Calculations on the (101) face of RuCu2Al3 (P4/mmm) (film 14.2 angstroms in thickness) with GGA-PBEsol yield a surface energy σ of 2.10 J/m2.